First-principles data

formula; space group; theory; E_f [eV/atom]
GaZrIr2; P63/mmc; PBE; -0.68
MnNiLiO4; Imma; r²SCAN; -1.66